## OH-terminated amorphous Al2O3 (7.2 OH nm⁻²), reaction [CHO2]* + Mo(CO)6 → [CHO2]Mo(CO)5* + CO at a full inhibitor layer of HCOOH (bound by HCOOH + OH* → CHO2* + H2O; 4.5 per nm²), 1.11 nm² periodic slab model
r²SCAN+rVV10 results
remark: one patch of a glass that a learned potential made; the slab has a lower form
reacting Mo-O distance at the transition state: 2.62 Å
reacting Mo-C distance at the transition state: 2.68 Å